Calculated properties

Crystal  Space group  Theory  Remark  Volume [Å³/atom]
Ca2LaYZn2  Pm  DFT (PBEsol)  doubtful: it relaxed to a cell whose proportions differ from the given one's by over 8%  28
Ba3OSe2  P-3m1  hybrid DFT (HSE06)  -  31
AlIn3N3As  Cm  MACE-MPA-0 (machine-learned potential)  -  17
InTlSeI6  I-4  DFT (r2SCAN)  -  39